Computed values

Calculations on Al<sub>3</sub>BP<sub>3</sub>As (Pmm2) with PET-OMat-S (machine-learned potential) yield an elastic Debye temperature of 539.7 K.

Calculations on K<sub>2</sub>AgSbO<sub>4</sub> (I-4) (+1% biaxial strain parallel to (001)) with HSE06 yield a calculated smallest direct gap of 2.548 eV, an energy relative to the unstrained cell of 0.530 meV/atom and a mean in-plane stress, positive in tension of 0.486 GPa.

Calculations on TiZrSnS<sub>2</sub>Se<sub>4</sub> (Cm) with HSE06+D3(BJ) yield a calculated band gap of 0.8 eV.

With SCAN, we obtain for Ca<sub>3</sub>NiAl<sub>3</sub>Si<sub>2</sub> (P-62m) (remark: doubtful) a density of states within about 0.2 eV of the Fermi level of 0.443 states/eV per atom.

Calculations on Sr2MnO2Cl2 (I4/mmm) with PET-OMat-S (machine-learned potential) yield a lowest optical phonon at the zone centre (negative if imaginary) of 80.30 cm⁻¹.

Calculations on YRuAl2 (Cmcm) with PET-OMat-S (machine-learned potential) yield a lowest optical phonon at the zone centre (negative if imaginary) of 91.37 cm⁻¹.

Calculations on ordered Rb<sub>0.8</sub>Li<sub>0.2</sub>H (R-3m) with PET-MAD-S 1.6+D3(BJ) (machine-learned potential) (remark: doubtful: the cell is unstable against strain in DFT) yield an elastic constant C11 of 9.53 GPa, an elastic constant C12 of 25.50 GPa, an elastic constant C13 of 9.64 GPa, an elastic constant C33 of 32.55 GPa and an elastic constant C44 of 14.84 GPa.

Calculations on TaNbPd (P4/nmm) with PBEsol (remark: without LO-TO splitting) yield a highest zone-center phonon of 252 cm⁻¹.

Calculations on Cu<sub>3</sub>Zn (P4/mmm) with PBEsol yield a phonon-limited resistivity at 300 K of 3 μΩ cm.

With PET-OMAD-S (machine-learned potential), we obtain for Sc3AlN4 (Pm-3m) (-1.5% uniaxial strain along [001]) a volume of 10 Å³ per atom.

With PBEsol, we obtain for CuHg2GaTe4 (I-4) a formation energy of -0.2 eV per atom.

With SevenNet-0+D3(BJ) (machine-learned potential), we obtain for InPO4 (C2221) a lowest optical phonon at the zone centre (negative if imaginary) of 52.60 cm⁻¹.

With r2SCAN, we obtain for Ag<sub>2</sub>Cu (P6<sub>3</sub>/mmc) (with the lattice vectors of Pt<sub>2</sub>Cu) a mean distance to the nearest neighbour of 2.650 Å and a mean distance from the Ag site to its 12 nearest neighbours of 2.737 Å.

With HSE06, we obtain for Ta2InC (P63/mmc) a calculated band gap of 0.0 eV.

With r2SCAN, we obtain for ordered In<sub>0.5</sub>Ga<sub>0.5</sub>P (P3m1) a volume of 23 Å³ per atom.

Calculations on Cs<sub>2</sub>TlCl<sub>3</sub> (Immm) (+1.5% biaxial strain parallel to (001)) with PBEsol (remark: without LO-TO splitting) yield a highest zone-center phonon of 128 cm⁻¹.